Formula	Symmetry	Functional	Interband ε_2 at 3 eV	Interband ε_2 at 5 eV
Ir₂SnSb	Pmc2₁, #26	r2SCAN meta-GGA	13	12